IrOF3⁻ formation by electron attachment to gas-phase IrOF4 with loss of a neutral fluorine atom was studied in PBE0-D3(BJ)//ωB97X-D3(BJ) (remark: not checked against measurements; a ground state's spin is unsure), where its reaction threshold energy from thermochemistry at 0 K equals -1.51 eV.
The reaction Ti(NMe2)4 → C8H23N4Ti* + H* (by C-H scission; Ti(NMe2)4 = tetrakis(dimethylamido)titanium) at a full inhibitor layer of butanethiol (bound by BuSH → C4H9S* + ½ H2; 5.7 per nm²), less one molecule per cell, on Ru (0001), bare (1.57 nm² cell) was studied in optB88-vdW//r2SCAN+rVV10 (remark: not checked against measurements; an unconfirmed saddle), where its energy of the transition state with respect to the separated reactants equals 1.38 eV, its activation barrier from the adsorbed state equals 2.24 eV and its shift of the transition-state energy by the inhibitor, inhibited less uninhibited surface, each at its best site equals 3.91 eV.
Within r2SCAN+rVV10, an inhibitor layer of imidazole (bound by imidazole → C3H3N2* + ½ H2) on Mo (110), bare (1.54 nm² cell) (remark: this method missed its lab check on layers' densities and losses) is found to have a ΔE per molecule added, θ = 3.9 → 4.6 nm⁻² of -1.21 eV, a ΔE per molecule added, θ = 4.6 → 5.2 nm⁻² of -1.24 eV, a ΔE per molecule added, θ = 5.2 → 5.9 nm⁻² of -0.71 eV and a ΔE per molecule added, θ = 5.9 → 6.5 nm⁻² of 0.24 eV.
A Zn atom (bonded to 4 O; to 5 O without the defect; 2.33 Å from the defect) at an O vacancy holding one H (charge -1; as H on metal; the missing O was bonded to 1 In, 1 Ga and 2 Zn; nearest metals Zn at 2.0 Å, Ga at 2.0 Å, In at 2.1 Å, Zn at 2.3 Å and Zn at 3.4 Å) in amorphous In-Ga-Zn oxide (In:Ga:Zn = 1:1:2) was studied in r2SCAN (remark: not checked against measurements; a learned potential made the glass; it may ionize in a larger cell; metals trap two of the electrons, and in HSE06 such forms are almost never as stable as charge +1; without the cell's charged background, about 0.2 eV higher per unit of positive charge; with the core hole its sign may differ), where its Zn 1s binding energy shift in the initial-state approximation, relative to the Zn mean in the pristine film equals -0.02 eV and its change in the atom's initial-state Zn 1s binding energy on introducing the defect equals 0.15 eV.
Within PBEsol, the band of the C-C stretch of CH bonded to two C and Hf (mixed with the skeletal bend at Hf bonded to five C, N and two O; the lower in wavenumber of 2 such; one mode per cell) at the reacting site after the step O-H* + O-Hf(C5H5)(NMe2)2* → (O)2Hf(C5H5)(NMe2)* + HNMe2 (earlier: HfCp(NMe2)3 binds at O-H and loses NMe2 as HNMe2) on SiO2 (amorphous, surface OH: 4.1 nm⁻²) (1.5 nm² cell) (remark: such values missed their lab check in r2SCAN+rVV10; one small patch, and a learned potential made the glass; the product may have lower forms) is found to have a harmonic vibrational frequency of 1134 1/cm.
An N atom (bonded to 1 H at 1.01 Å and 3 Ga at 1.96 to 1.97 Å; bonded to the added H; 3.7 Å into the GaN from the interface at the Ga face (0001) of GaN) at interstitial H (charge +1; 4.7 Å into the GaN from the interface at the Ga face (0001) of GaN) in a stack of SiO2 on polar GaN surfaces was studied in r2SCAN ΔSCF on HSE06 geometries (remark: atoms' shifts narrowly missed their lab check; one small model of the interface), where its shift in the nitrogen 1s core-electron binding energy from its mean inside the pristine GaN equals 1.20 eV.
Within r2SCAN+rVV10, Cr-doped polar orthorhombic HfO2 (Pca2₁) with Cr on 12.5% of cation sites and charge-compensating vacancies on 3.12% of O sites (stress-free, one quasi-random Hf28Cr4O62 cell, single domain, axis 1 the long one and 3 along the polarization as counted from fluorite) (remark: not checked against measurements) is found to have an elastic constant C11 of 370 GPa, an elastic constant C22 of 386 GPa, an elastic constant C33 of 394 GPa, an elastic constant C23 of 136 GPa, an elastic constant C13 of 117 GPa and an elastic constant C12 of 149 GPa.
Within transition-state theory on rev-vdW-DF2//r2SCAN+rVV10, the reaction Hf(NMe2)4 → C8H23HfN4* + H* (by C-H scission; Hf(NMe2)4 = tetrakis(dimethylamido)hafnium) at a full inhibitor layer of aniline (bound by aniline → C6H6N* + ½ H2; 4.3 per nm²), less one molecule per cell, on bare NiAl(110) (0.92 nm² cell, gas at 10 Pa) (remark: not checked against measurements; crowded by its periodic images; with estimated vibrations) is found to have an Arrhenius activation energy Ea with the adsorbed state as initial state, T = 250 °C of 1.40 eV and a log10 k_fwd (k_fwd in s⁻¹, adsorbed reactant) at 250 °C of -4.9.
Within CCSD(T)//ωB97X-D3(BJ), the gas-phase dissociative ionization e⁻ + AlMe2Et → AlMeEt + CH3⁺ + 2 e⁻ (remark: not checked against measurements) is found to have a reaction threshold energy from thermochemistry at 0 K of 13.33 eV.
F adatom on freestanding monolayer MoSe2 (coverage 0.66 per nm²) was studied in r2SCAN+rVV10 (remark: not checked against measurements), where its E_ads (negative for stable adsorption) equals -1.58 eV and its adsorption energy relative to ½ F2 equals -0.72 eV.
the gas-phase reaction AlMeCl2(OH2) → AlMeCl2 + H2O was studied in a collision-limit estimate on CCSD(T)//PBE0-D3(BJ) (remark: not checked against measurements), where its log10 of the upper-bound first-order rate constant (s⁻¹) in the high-pressure limit at 200 °C equals 6.5, its log10 of the upper-bound first-order rate constant (s⁻¹) in the high-pressure limit at 300 °C equals 8.3 and its log10 of the upper-bound first-order rate constant (s⁻¹) in the high-pressure limit at 400 °C equals 9.6.
An H atom (neighbours Zn at 1.68 Å (which has 4 O), In at 1.74 Å (4 O); nearest O at 2.44 and 2.45 Å) at interstitial H (charge -1; as H on metal; nearest metals Zn at 1.7 Å, In at 1.7 Å, Zn at 2.5 Å, In at 3.1 Å and In at 3.3 Å) in amorphous In-Ga-Zn oxide (In:Ga:Zn = 5:1:3) was studied in LAK on r2SCAN geometries (remark: such values missed their lab check, which had only other elements; a learned potential made the glass; usually not the lowest form at this charge), where its electric quadrupole coupling constant C_Q of the ²H nucleus equals 0.098 MHz and its asymmetry parameter of the nuclear quadrupole interaction equals 0.05.
An In atom (neighbours O at 2.08, 2.11, 2.16, 2.18 and 2.23 Å; nearest metal In at 3.30 Å; 2.34 Å from the defect) at an O vacancy (charge +1; the missing O was bonded to 4 In; nearest metals In at 2.2 Å, In at 2.3 Å, In at 2.4 Å, In at 2.5 Å and In at 3.2 Å) in amorphous 4:2:3 indium-gallium-zinc oxide was studied in r2SCAN (remark: a learned potential made the glass; it may ionize in a larger cell; this form is never the stable one in HSE06), where its l = 0 component of the spin population in the atom's PAW augmentation sphere equals 0.015 electrons, its p-orbital spin population in the atom's PAW sphere equals 0.006 electrons and its on-site d spin population (PAW sphere) equals 0.004 electrons.
gaseous Fe(CO)4(CNMe)⁻ (doublet, in loosely held pieces, anion of: tetracarbonyl(methyl isocyanide)iron) was studied in ωB97X-D3(BJ), where its zero-point energy equals 2.150 eV.
a Pca2_1 Hf0.5Zr0.5O2 (100) slab in vacuum (6 cation layers) (polar axis c, Hf and Zr in alternate planes, at +3% biaxial strain, bare) was studied in r2SCAN+rVV10 (remark: not checked against measurements; it may have no barrier to the lower form; only metastable), where its effective CN in cation plane 1, counted from the surface toward which the polarization points equals 4.9, its effective CN in cation plane 2, counted from the surface toward which the polarization points equals 6.8, its effective CN in cation plane 3, counted from the surface toward which the polarization points equals 6.7, its effective CN in cation plane 4, counted from the surface toward which the polarization points equals 6.5, its effective CN in cation plane 5, counted from the surface toward which the polarization points equals 6.0 and its effective CN in cation plane 6, counted from the surface toward which the polarization points equals 4.8.
polar orthorhombic (Pca21) Hf0.5Zr0.5O2 with Ce on 6.25% of the cation sites ((001) film at +1% biaxial strain, one quasi-random Hf15Zr15Ce2O64 cell, uniform polarization reversal with oxygen crossing the cation planes, through Pbcm) was studied in HSE06 on r2SCAN+rVV10 geometries, where its computed bandgap energy (at the transition state) equals 3.9 eV.
the gas-phase ion-pair dissociation e⁻ + CHI2 → CHI⁺ + I⁻ + e⁻ was studied in PBE0-D3(BJ)//ωB97X-D3(BJ) (remark: not checked against measurements), where its reaction threshold energy from thermochemistry at 0 K equals 8.26 eV.
An O atom (bonded to 1 In and 3 Zn at 1.92 to 2.38 Å) in low-density amorphous structure of InGaZnO4 at 5.24 grams per cubic centimetre (defect-free, quenched sample 3) was studied in r2SCAN with semicore states (remark: such values missed their lab check; a learned potential made the glass; the sign means little, as η is near 1), where its ¹⁷O quadrupolar coupling constant C_Q equals 4.00 MHz.
the reaction 1/2 [IrCl3]2(g) + 3/2 H2(g) → Ir(s) + 3 HCl(g) was studied in optB88-vdW//rev-vdW-DF2 (remark: this method missed its lab check, putting depositions too far uphill), where its ΔE_elec of reaction equals -1.69 eV, its Gibbs reaction energy at 200 °C, all gases at 1 bar each equals -2.38 eV, its Gibbs reaction energy at 300 °C, all gases at 1 bar each equals -2.52 eV and its Gibbs reaction energy at 400 °C, all gases at 1 bar each equals -2.66 eV.
Within rev-vdW-DF2//r2SCAN+rVV10, the reaction Co(THF)* + 2 Cl* → Co vacancy + CoCl2(THF)(g) at a top Co atom (originally bonded to 5 Cl) on (10-14) surface of CoCl2 (1.49 nm² cell) (remark: not checked against measurements) is found to have a desorption energy (E_des) of the etch product of 2.11 eV.
Within r2SCAN with HSE06 band edges + a hydrogenic model with r2SCAN's band mass, substitutional Se on the As site (SeAs) in gallium arsenide (remark: spin-orbit coupling matters here, and is left out; this method missed its lab check) is found to have a transition level ε(+1/0) measured from the VBM of 1.35 eV and a transition level ε(+1/0) measured down from the CBM of 0.01 eV. When GaAs (F-43m) is measured, the defect level below the conduction band is 5.89 meV (for Se, shallow donor). When GaAs (zincblende, F-43m) is measured, the defect level below the conduction band is 0.0059 eV (for Se, donor).
Within PBEsol ΔSCF on r2SCAN geometries, substitutional O on the N site paired with substitutional Zn on the Ga site (ON–ZnGa) in gallium nitride (charge 0, atom: O with 3 Ga at 1.96 to 1.98 Å and 1 Zn at 2.19 Å, part of the defect) (remark: such values missed their lab check) is found to have an O 1s core-level shift with respect to O_N in the +1 charge state of -0.71 eV.
a pair of neutral Rb and Ru atoms in vacuum (lowest electronic state found, the interaction energy over the bare nuclei's repulsion) was studied in scalar-relativistic r2SCAN (remark: not checked against measurements), where its screening function φ(1.3 Å) equals 0.00270, its screening function φ(1.4 Å) equals 0.00186, its screening function φ(1.5 Å) equals 0.00125, its screening function φ(1.6 Å) equals 0.000819, its screening function φ(1.8 Å) equals 0.000314 and its screening function φ(2 Å) equals 0.000102.
Within PBE0-D3(BJ)//ωB97X-D3(BJ), the gas-phase dissociative ionization e⁻ + SiHFBr → SiHF + Br⁺ + 2 e⁻ (remark: not checked against measurements) is found to have a reaction threshold energy from thermochemistry at 0 K of 14.64 eV.
Within ωB97M-V/SMD//B3LYP-D4, the aqueous cleavage of the Sn-O bond of Sn(CH3)(OH)2-OSn(OH)2CH3 (a cluster model of a tin-oxo resist) by HF with H3O⁺ (3 further explicit waters, etchant at 1 mol/L, its parts already together, a path on which the metal first binds the new group) (remark: this method missed its lab check; includes the metal's uptake of water; the metal may hold too few waters; forms with a further bridge, which can be much lower, were left out) is found to have a Gibbs energy change ΔG for forming the prereaction complex from the separated reactants at 25 °C of -56.4 kJ mol⁻¹, a Gibbs free energy change at 25 °C from the separated reactants to transition state 1 (Sn-F bond-forming step) of -21.5 kJ mol⁻¹, a ΔG(separated reactants → intermediate) at 25 °C, with the bond still intact and a new ligand other than water on the metal of -84.6 kJ mol⁻¹, a ΔG‡(TS2) with respect to the separated reactants for Sn–O bond scission at 25 °C of -39.2 kJ mol⁻¹ and a ΔG of the product complex vs. separated reactants (25 °C) of -53.5 kJ mol⁻¹.
polar orthorhombic (Pca2_1) ZrO2, Mo on 12.5% of cation sites, compensating cation vacancies on 6.25% of cation sites (stress-free, one quasi-random Zr26Mo4O64 cell, single domain, axis 1 the long one and 3 along the polarization as counted from fluorite) was studied in LDA (remark: not checked against measurements), where its elastic constant C11 equals 270 GPa, its elastic constant C22 equals 318 GPa, its elastic constant C33 equals 326 GPa, its elastic constant C23 equals 116 GPa, its elastic constant C13 equals 93 GPa and its elastic constant C12 equals 117 GPa.
thermal ALD of IrSi on Si-terminated IrSi(011) (axes b < a < c) from Ir(C2H4)2Cp, then Si2Cl6, then H2 (doses: 10 Pa for 2 s then 100 Pa for 10 s then 100 Pa for 10 s, with 5 s purges) was studied in a mean-field microkinetic model on r2SCAN+rVV10//rev-vdW-DF2 (worse than guessing on published processes) (remark: this model missed its lab check; growth from the precursor alone may be false; the model has no sink for the precursor's carbon, so any that stays limits growth), where its lowest deposition temperature within the ALD window, scanned from 50 to 400 °C equals 350 °C.
Within optB86b-vdW, a 5-layer stack of WSe2 in AbA BcB CaC BcB CbC stacking (sites lettered from the bottom, anions in capitals) (remark: not checked against measurements) is found to have a VBM energy with the top-side vacuum level set to zero of -5.030 eV and an E_CBM − E_vac (top side) of -3.956 eV.
Ta at the coincidence interface of Ru(0001) with TiN(001) (one solute atom per 1.01 nm², matched at 16:11 surface cells, rotated by 4.3°, TiN strained by 3.1% and -0.2%) was studied in PBEsol (remark: the same calculation in r2SCAN missed its lab check; an idealized interface, with no sites tried inside the TiN), where its change in ideal work of separation per segregant atom, Rice-Wang thermodynamic model, segregant on the Ru fracture surface (negative if embrittling) equals 0.26 eV.
One impact of a neutral 4 eV Xe atom on clean (111)-oriented platinum surface (incident at 45° from the normal, on a line that passes 1.30 Å from Pt at the top and 0.93 Å from Pt at the top, slab at 0 K, depths below the host's highest atom, negative above it) was studied in r2SCAN molecular dynamics (remark: one trajectory, not a mean), where its net potential-energy increase ΔEp after 436.2 fs equals 0.73 eV and its net potential-energy increase ΔEp after 478.2 fs equals 0.89 eV.
Within ωB97X-D3(BJ), gaseous SiClBrI2 (name: bromochlorodiiodosilane) is found to have a zero-point energy of 0.148 eV, a lowest harmonic wavenumber ν̃_min of 75 1/cm and a largest harmonic wavenumber of 594 1/cm.
Within r2SCAN+rVV10, the reaction Hf(OtBu)4 → Hf(OtBu)3* + OtBu* (Hf(OtBu)4 = tetrakis(tert-butoxo)hafnium) on clean TiSi2(001) with the C54 structure (1.57 nm² cell) (remark: the saddle may be that of another motion; the slab has a lower form) is found to have a Hf–O separation at the saddle point for the bond that breaks of 3.98 Å and a lower bound on the magnitude of the imaginary vibrational frequency at the transition state of 196 1/cm.